{"formula": "stepped (000-1) surface of 4H-SiC (bilayer step height), all other surface sites capped by H", "case": "reaction SiCl2(g) → SiCl2* (addition to dangling bonds; the Si atom bridges the two sites) at two neighbouring atoms of a step's edge (bare Si and bare Si), surface cell area 2.62 nm²", "xc": "r2SCAN+rVV10", "remark": "this method missed its lab check on barriers; a spin crossing wasn't calculated; no saddle was found", "energy barrier measured from the start of the path [eV]": 0.00}
{"formula": "crystalline GaAs (F-43m) containing 6.25 Zn_Ga impurities per hundred Ga sites (1.4×10²¹ cm⁻³)", "case": "neutral dopants arranged periodically, fixed undoped r2SCAN cell, without spin-orbit interaction", "xc": "LAK on r2SCAN geometries", "remark": "the same calculation in HSE06 missed its lab check", "calculated change in Eg on adding as many holes to the undoped host in jellium [eV]": 0.001, "blue shift of the absorption edge of the undoped host at the same hole concentration in jellium [eV]": 0.626, "optical effective mass m*_opt of the dopant-free host with as many holes and a uniform neutralizing background [m_e]": 0.456, "unscreened free-carrier plasma energy of the dopant-free host under p-type jellium doping to the same carrier concentration [eV]": 2.04}
{"formula": "the aqueous cleavage of the Si-O bond of Si(OH)-O at a bridgehead of the cage Si(OSiH2O)3SiH (a cluster model of SiO2) by HF", "case": "3 further explicit waters, etchant at 1 mol/L, associative path", "xc": "ωB97M-V/SMD//B3LYP-D4", "remark": "this method missed its lab check", "Gibbs free energy of activation ΔG‡ at 25 °C for the greatest climb from the reactants or any previously reached minimum [kJ/mol]": 57.1, "lg(k/s⁻¹) per bond from Eyring theory at 25 °C and c(etchant) = 1 mol/L": 2.8, "log_10 of the second-order transition-state theory rate constant per bond in M⁻¹ s⁻¹ (25 °C, dilute limit)": 2.8}
{"formula": "hydrogen-free silicon oxycarbide glass with 9 atomic percent carbon (simulated as Si42C10O64)", "case": "reaction Si-O + HCl → Si-Cl + H-O of one molecule with one Si-O bond, attack on Si bonded to 3 O and 1 C, cleaving one typical 1.67 Å bond to O that bridges 2 Si at 131°", "xc": "r2SCAN on r2SCAN+rVV10 geometries", "remark": "not checked against measurements; the glass is a bond-switching model", "E(pre-reaction complex) − E(empty glass) − E(free molecule) [eV]": -0.31}
{"formula": "gas-phase reaction [GaMe2F]2 → 2 GaMe2F", "xc": "ωB97M-V//PBE0-D3(BJ)", "enthalpy of dissociation at 298 K [kJ/mol]": 161.0, "ΔG (298 K, 1 bar) [kJ/mol]": 103, "ΔG (500 K, 1 bar) [kJ/mol]": 63, "ΔG (700 K, 1 bar) [kJ/mol]": 24}
{"formula": "aqueous cleavage of the Si-Si bond of Si(SiH3)(CH3)(OH)-SiH3 (a cluster model of silicon with carbon) by HF", "case": "explicit solvation by 3 further H2O, 1 mol dm⁻³ etchant, by an associative mechanism", "xc": "DLPNO-CCSD(T)/CBS//B3LYP-D4 plus ωB97M-V/SMD solvation", "remark": "this method missed its lab check; the change with temperature is unreliable", "lg(k/s⁻¹) per bond from Eyring theory at 80 °C and c(etchant) = 1 mol/L": -2.8}
{"formula": "gas-phase reaction between SiH3Cl and atomic H yielding SiH3 and HCl by abstraction", "xc": "r2SCAN-D4//ωB97X-D3(BJ)", "enthalpy change of the reaction at 298 K [kJ/mol]": 17.3}
{"formula": "bare Ru(0001) surface", "case": "bis(ethylcyclopentadienyl)ruthenium adsorbed on a full inhibitor layer of N,N-dimethylaniline (bound by PhNMe2 → C8H10N* + ½ H2; 1.9 per nm²), 1.57 nm² surface unit cell", "xc": "transition-state theory on optB88-vdW//r2SCAN+rVV10", "remark": "not checked against measurements; with estimated vibrations", "activation energy for molecular desorption from the Arrhenius equation at 250 °C [eV]": 0.87, "common logarithm of k_des in s⁻¹ for the molecularly adsorbed species leaving intact at 150 °C": 7.9, "common logarithm of k_des in s⁻¹ for the molecularly adsorbed species leaving intact at 250 °C": 9.9, "common logarithm of k_des in s⁻¹ for the molecularly adsorbed species leaving intact at 350 °C": 11.2}
{"formula": "pristine (0001) facet of α-phase Al2O3", "case": "F atom (bonded to S, and to Al of the surface) of intact adsorbed SF6, θ = 0.73 nm⁻²", "xc": "HSE06 ΔSCF on r2SCAN+rVV10 geometries", "remark": "not checked against measurements; less sure, as electrons probably drifted into a level that the hole pulls down", "F 1s core-electron binding energy shift (ΔCEBE) relative to F bound to S in an isolated SF6 molecule [eV]": -0.41}
{"formula": "a-InGaZnO4 cooled at a rate of 3 × 10¹² K/s", "case": "O atom (bonded to 1 In, 1 Ga and 1 Zn; to 1 In, 1 Ga and 2 Zn without the defect; 2.41 Å from the defect) at an O vacancy holding one H (charge -1; as H on metal; the missing O was bonded to 1 In, 1 Ga and 2 Zn; nearest metals Ga at 1.7 Å, Zn at 1.9 Å, In at 2.4 Å, Zn at 2.5 Å and Ga at 3.5 Å)", "xc": "LAK on r2SCAN geometries", "remark": "such values missed their lab check; a learned potential made the glass; it may ionize in a larger cell; metals trap two of the electrons, and in HSE06 such forms are almost never as stable as charge +1", "nuclear quadrupole coupling constant C_Q of ¹⁷O [MHz]": -2.82}
{"formula": "the reaction Mo(CH3C(CH2)(CH3)N)((CH3)3CN)* → Mo((CH3)3CN)* + CH3C(CH2)(CH3)N* on Mo(321)", "xc": "r2SCAN+rVV10//rev-vdW-DF2", "remark": "the same calculation in rev-vdW-DF2 missed its lab check", "activation energy from the adsorbed reactant [eV]": 1.52}
{"formula": "3-layer stack of GaSe in AbbA BaaB AbbA stacking", "case": "anion positions in capital letters, lowest atomic plane first", "xc": "r2SCAN+rVV10", "interlayer spacing between layers 1 and 2 from the bottom (nearest atomic planes) [angstrom]": 3.318, "interlayer spacing between layers 2 and 3 from the bottom (nearest atomic planes) [angstrom]": 3.318}
{"formula": "Si–O bond cleavage in Si(OSiH3)F2-OSiH3 (a cluster model of SiO2) by HF in aqueous solution", "case": "explicit solvation by 4 further H2O, 1 mol dm⁻³ etchant, by an associative mechanism", "xc": "LC-ωPBE-D3(BJ)/SMD//B3LYP-D4", "remark": "this method missed its lab check; in ωB97M-V/SMD it lies below a neighboring minimum, so is no barrier from that side", "ΔG(TS3, H transfer) vs. separated reactants at 25 °C [kJ/mol]": 39.5}
{"formula": "SiMe3(NEt2) adsorbed on bare monoclinic WO3(001)", "case": "not dissociated, surface concentration 0.92E14 cm-2", "xc": "r2SCAN+rVV10", "remark": "the gap nearly closes, so it's sensitive to the cell and method; at best metastable, as a reacted form is lower in r2SCAN+rVV10", "Bader charge on the adsorbate (net, positive for electron loss) [e]": 0.32, "vacuum-level change caused by the adsorbate [eV]": -1.29, "magnitude of the net Hirshfeld spin moment on the adsorbate [μB]": 0.25}
{"formula": "shorted FeCAP made of (001)-oriented Pca21 HfO2 and (100)-oriented, oxygen-terminated IrO2 electrodes", "case": "8 cation planes thick, rutile IrO2 strained to fit the film, abrupt single-domain model, polarization counted from cubic fluorite, planes counted from the interface that the polarization points away from", "xc": "r2SCAN+rVV10", "remark": "not checked against measurements; the electrode is strained by up to 5.1%; the film became distorted at an interface", "electronic density of states D(EF) in cation layer 1 [per eV per cation]": 0.063, "electronic density of states D(EF) in cation layer 2 [per eV per cation]": 0.0039, "electronic density of states D(EF) in cation layer 3 [per eV per cation]": 0.00050, "electronic density of states D(EF) in cation layer 4 [per eV per cation]": 3.6e-05, "electronic density of states D(EF) in cation layer 5 [per eV per cation]": 1.8e-05, "electronic density of states D(EF) in cation layer 6 [per eV per cation]": 0.00017}
{"formula": "O⁺ + Ir + 2e⁻ channel in the electron ionization of gas-phase IrO", "xc": "B2GP-PLYP-D3(BJ)//ωB97X-D3(BJ)", "remark": "not checked against measurements; includes a large, rough spin-orbit shift; a ground state's spin is unsure", "0 K thermochemical limit for the reaction [eV]": 18.45}
{"formula": "beta-Si3N4", "case": "substitutional Nb impurity at the Si site, total magnetic moment 0 μB for q = -3 and 1 μB for q = -4, metastable configuration at q = -3", "xc": "HSE06", "remark": "one charge is never the lowest (negative U); an unsure charge correction", "E(-3/-4) - E_VBM [eV]": 4.98, "E_CBM - E(-3/-4) [eV]": 0.79}
{"formula": "unsupported 5-cation-layer Hf0.5Zr0.5O2 (101) slab cleaved from the tetragonal P42/nmc phase", "case": "3 H2O adsorbed on each side of the slab per 45 Å² cell, Hf and Zr on alternating planes, indexed to a 3.6 × 3.6 × 5.2 Å bulk cell", "xc": "LDA on r2SCAN+rVV10 geometries", "remark": "the same calculation in r2SCAN+rVV10 missed its lab check; it may have no barrier to the lower form; only metastable", "surface formation energy (mean of both faces, relative to the crystal and free H2O at 0 K) [J/m^2]": -0.2, "E_ads per H2O on the clean slab (negative if exothermic) [eV]": -1.541}
{"formula": "HNEt2 adsorbed on TiN(111), with a full layer of NH in the places of the next N", "case": "not dissociated, surface concentration 1.08E14 cm-2", "xc": "vdW-DF2", "remark": "not checked against measurements; an idealized termination", "adsorption energy, defined as E(adsorbate/surface) − E(surface) − E(free adsorbate) [eV]": -0.46}
{"formula": "BaAlGeF", "sg": "P4/nmm", "case": "r2SCAN structure", "xc": "HSE06", "remark": "it may really have a gap in this method", "resistivity–mean free path product for transport along a, constant-λ approximation [×10⁻¹⁶ Ω m²]": 67.7, "resistivity–mean free path product for transport along c, constant-λ approximation [×10⁻¹⁶ Ω m²]": 48200, "ρ×λ figure of merit (constant mean free path, from the isotropic average of the conductivity tensor) [×10⁻¹⁶ Ω m²]": 101}
{"formula": "N interstitial at the coincidence interface between tetragonal WSi2(110) and Ta-terminated TaN(0001) (WC structure)", "case": "1 solute per 0.71 nm², 4:9 surface unit cell match, twist angle 0.2°, TaN strain 3.1% and 2.3%", "xc": "r²SCAN", "remark": "not checked against measurements; an idealized interface, with no sites tried inside the TaN", "ΔE_seg for the preferred segregation site, vs an interstitial site in bulk WSi2 (<0 = bound) [eV]": -4.54}
{"formula": "BaCu2P4", "sg": "Fddd", "case": "r2SCAN-relaxed structure, a < b < c", "xc": "LAK + Boltzmann transport with a constant relaxation time", "remark": "the same calculation in r2SCAN missed its lab check on Hall coefficients for a constant mean free path", "weak-field ordinary Hall coefficient at 295 K with the magnetic field along the a axis [×10⁻¹⁰ m³/C]": -19.8, "ordinary RH at 295 K (H ∥ b, low-field limit, negative if electron-like) [×10⁻¹⁰ m³/C]": 38.5, "295 K low-field ordinary Hall coefficient (B along c, electrons negative, holes positive) [×10⁻¹⁰ m³/C]": 10.9, "directionally averaged low-field Hall coefficient R0 at T = 295 K [×10⁻¹⁰ m³/C]": 9.88}
{"formula": "BP", "sg": "F-43m", "case": "Mg replacing B at the coherent twin interface with (111) twin plane, rotational twin, q = -1, referenced to the corresponding bulk site on the polar fault's low-energy side", "xc": "PBEsol on rescaled r2SCAN geometries (VASP)", "remark": "not checked against measurements; uncertain by about 0.005 eV from the potential step across the fault", "segregation energy E_seg (negative if favourable) in locally hexagonal stacking, 1.0 Å from the fault centre on the anion-face side [eV]": -0.086, "site energy at 1.6 Å from the fault center toward the cation face (cubic stacking) [eV]": -0.193}
{"formula": "InP", "sg": "F-43m", "case": "constant hydrostatic P = 4 GPa, tension ∥ [100], other σij relaxed, σ and ε referenced to the state under P alone", "xc": "r²SCAN", "length of the most stretched In–P bond at 0% tensile strain [angstrom]": 2.513, "length of the most stretched In–P bond at 1% tensile strain [angstrom]": 2.515, "length of the most stretched In–P bond at 2.5% tensile strain [angstrom]": 2.519, "length of the most stretched In–P bond at 5% tensile strain [angstrom]": 2.526, "length of the most stretched In–P bond at 7.5% tensile strain [angstrom]": 2.534, "length of the most stretched In–P bond at 10% tensile strain [angstrom]": 2.544}
{"formula": "clean Si(001)-(2×1)", "case": "reaction Ge2H6(g) → Ge2H5* + H* (dissociative adsorption; Ge2H5 goes to the Ge atom and H to the Si atom) at neighbouring atoms of two dimers in one row (bare Si and bare Ge), surface cell area 2.36 nm²", "xc": "HSE06-D3(BJ)//r2SCAN+rVV10", "remark": "r2SCAN+rVV10 missed its lab check on barriers", "activation energy with respect to the adsorbed reactant [eV]": 0.41, "ETS relative to separated reactants [eV]": -0.48, "ΔE‡_rev [eV]": 1.74, "effective energy barrier (largest climb from any state to any later state on the path) [eV]": 0.41}
{"formula": "bare W(100) surface", "case": "one impact of a neutral 25 eV He atom, normal impact, aim point at in-plane distances of 1.41 and 1.74 Å from two outermost-layer W atoms, sample at 0 K, depths referenced to the topmost host atom, negative outward", "xc": "r2SCAN molecular dynamics", "remark": "one trajectory, not a mean", "rise in potential energy 12.4 fs into the simulation [eV]": 14.69, "rise in potential energy 13.4 fs into the simulation [eV]": 20.16, "rise in potential energy 21.9 fs into the simulation [eV]": 14.75, "rise in potential energy 29.8 fs into the simulation [eV]": 2.65, "rise in potential energy 34.1 fs into the simulation [eV]": 1.57, "rise in potential energy 40.3 fs into the simulation [eV]": 1.94}
{"formula": "H loss from CHCHCHC* to give CCHCHC* and H* on Si-terminated C49-TiSi2(021) (a axis shortest, b axis longest)", "xc": "optB88-vdW//rev-vdW-DF2", "remark": "the same calculation in rev-vdW-DF2 missed its lab check", "activation energy from the adsorbed reactant [eV]": 0.76}
{"formula": "bare Cu(111)", "case": "reaction Hf(NMe2)4 → C8H23HfN4* + H* (by C-H scission; Hf(NMe2)4 = tetrakis(dimethylamido)hafnium) at a full inhibitor layer of methanethiol (bound by MeSH → CH3S* + ½ H2; 6.1 per nm²), less one molecule per cell,, 1.48 nm² cell, gas at 10 Pa", "xc": "transition-state theory on optB88-vdW//r2SCAN+rVV10", "remark": "not checked against measurements; a product has no bond to the surface, and might desorb; assumes that the H is carried off; the inhibitors move aside, over an unknown barrier; with estimated vibrations", "log₁₀ of the net reaction rate per surface site (s⁻¹) at 150 °C, side reactions ignored": -6.6, "log₁₀ of the net reaction rate per surface site (s⁻¹) at 250 °C, side reactions ignored": -6.4, "log₁₀ of the net reaction rate per surface site (s⁻¹) at 350 °C, side reactions ignored": -6.2}
{"formula": "a-HfO2 slab with 6.7 surface OH per nm²", "case": "reaction O-H* + HfCp(NMe2)3 → O-Hf(C5H5)(NMe2)2* + HNMe2 (HfCp(NMe2)3 = (cyclopentadienyl)tris(dimethylamido)hafnium) at a full inhibitor layer of butanethiol (bound by BuSH + OH* → C4H9S* + H2O; 3.3 per nm²), less one molecule per cell,, lateral cell area 1.19 nm², under 10 Pa of gas", "xc": "transition-state theory on rev-vdW-DF2//r2SCAN+rVV10", "remark": "not checked against measurements; an unconfirmed saddle; one patch of a glass that a learned potential made; with estimated vibrations", "kB T² d ln k/dT for the reaction from the adsorbed state at 250 °C [eV]": 0.14, "log10 of the rate constant from the adsorbed state in s⁻¹ at 250 °C": 10.1, "base-10 logarithm of the reactive sticking coefficient, 250 °C": -4.8}
{"formula": "bare, unpassivated NiSi(010) (space group No. 62, Pnma setting, b shortest)", "case": "C atom (in C2F3O; bonded to 3 F and C) of reacted CF3COOH (split into OH (on Si) and C2F3O (on Ni and Si)), θ = 0.89 nm⁻²", "xc": "RPBE ΔSCF on r2SCAN+rVV10 geometries", "remark": "its lab check passed, but had no case like this; the thin slab distorts; the surface is metastable, as it has a lower form; other products may be lower", "BE(C 1s) relative to the Fermi edge with single-line experimental calibration [eV]": 290.71}
{"formula": "F–Tl pair (neutral atoms, isolated)", "case": "collision: head-on, energy: CM frame, electronic state: lowest found", "xc": "scalar-relativistic PBE0", "remark": "not checked against measurements", "distance of closest approach at 300 eV [angstrom]": 0.739, "distance of closest approach at 1000 eV [angstrom]": 0.520, "distance of closest approach at 3000 eV [angstrom]": 0.3527}
{"formula": "amorphous In-Zn oxide (In:Zn = 1:3)", "case": "H atom (neighbours Zn at 1.74 Å (which has 3 O), Zn at 1.85 Å (4 O), In at 2.13 Å (6 O); nearest O at 2.18 and 2.34 Å) with the most spin in its sphere at interstitial H (charge 0; as H on metal; nearest metals Zn at 1.7 Å, Zn at 1.9 Å, In at 2.1 Å, In at 2.7 Å and Zn at 3.1 Å)", "xc": "r²SCAN", "remark": "a learned potential made the glass; the structure isn't a minimum in HSE06; this form is never the stable one in HSE06", "s-projected atomic spin population (PAW sphere) [electrons]": 0.168}